Computed values

At the r²SCAN on r²SCAN+rVV10 geometries level, the reaction Si-O + HCl → Si-Cl + H-O of one molecule with one Si-O bond in low-density SiO₂ glass (site selected as typical, Si–O distance 1.63 Å, first shell of 4 O for the attacked Si and 2 Si for the leaving O, Si–O–Si = 127°) (remark: barely checked against measurements; the glass is a bond-switching model; probably about 0.2 eV too low, to judge by coupled cluster on molecules) shows a transition-state energy (relative to the free gas and the empty glass) of 1.88 eV and an activation barrier (from the molecule's lowest state beside the bond) of 2.06 eV.
According to RPBE//r²SCAN+rVV10, the ligand transfer F* + SiCl4 → Cl* + SiFCl3, which hands Cl to the added Ga atom (originally bonded to 6 F) on GaF3(01-12) with one added GaF3 unit (2.01 nm² cell) (remark: not checked against measurements) has an adsorption energy before reaction (negative if bound) of 0.47 eV, a reaction energy (from the separated reactants to the adsorbed products, before desorption) of 0.93 eV and a reaction energy (from the separated reactants to the separated products, in the surface's lowest form found) of -0.79 eV.
At the r²SCAN+rVV10 level, (Al, Nb) co-doped monoclinic HfO₂ (P21/c) with 6.25% Al and 6.25% Nb on the cation sites (lattice-matched to the polar phase's (001) plane under -2% biaxial strain, own minimum-energy orientation, cation disorder from a single Hf₂₈Al₂Nb₂O₆₄ SQS) shows a mean Bader charge of Nb of 2.88 e.
According to r²SCAN+rVV10, the β-Si₃N₄(0001) surface with NH₂ and NH densities of 6.0 and 6.0 per nm², after 5.3 HF per nm² were adsorbed (periodic surface cell, 1.50 nm² in area) has a shift of the vacuum level from the unmodified surface (against the potential deep in the slab) of 0.46 eV.
According to BEEF-vdW on rev-vdW-DF2 geometries, an ordered monolayer of the thiol C11H24S (R-SH → RS* + H*, R = undecyl, H* on a surface anion) on unpassivated (101̄0) face of wurtzite ZnO (packing density 2.98 molecules/nm², 1 per supercell) (remark: not checked against measurements) has a reaction energy per molecule (from the uncoated surface and the gas, negative if favourable) of -2.37 eV.
At the r²SCAN level, a substitutional O dopant next to a substitutional Sn dopant (OC–SnC) in C in Fd3̄m, No. 227 (charge -2, C1 but nearly Cs symmetry, local vibrational mode: the only one found about its light atoms, mainly a stretch of C-O) shows an isotope shift of the harmonic wavenumber (¹⁸O in place of ¹⁶O at the defect's O) of -45.5 cm-1 and an isotope shift of the harmonic wavenumber (¹³C in place of ¹²C at a C 1.26 Å from the defect's O) of -29.8 cm-1.
According to r²SCAN, an In atom (bonded to 6 O; 3.97 Å from the defect) at an O vacancy holding one H (charge +1; as H on metal; the missing O was bonded to 2 In and 2 Zn; nearest metals In at 1.8 Å, In at 2.1 Å, Zn at 2.4 Å, Zn at 2.7 Å and Zn at 2.9 Å) in a-In–Ga–Zn–O with cation ratio In:Ga:Zn = 5:1:6 (remark: not checked against measurements; a learned potential made the glass; includes a lasting rearrangement of the glass; without the cell's charged background, about 0.2 eV higher per unit of positive charge; with the core hole its sign may differ) has an initial-state In 1s binding-energy shift (relative to its element's mean in the defect-free film) of -0.19 eV and an initial-state In 1s binding-energy shift (relative to the same atom without the defect) of 0.22 eV.
According to harmonic transition-state theory on rev-vdW-DF2, SiBr* + * → Br* + Si* on Mo(111), with * a surface site (remark: this method missed its lab check on barriers; no saddle, as the path falls straight to the products; a reactant or product has no intact minimum) has a log10 of the backward rate constant in s⁻¹ (300 °C, per site at unit coverages) of -0.5.